First-principles data

Within r2SCAN+rVV10, CuHgTe2 [I-42d] is found to have a bulk modulus of 53 GPa. Within DFT-r2SCAN, AgLa5S8 [I-4] is found to have a density of 5.28 g/cm³, an energy above competing phases of 28 meV/atom and a cohesive energy of 5.54 eV/atom.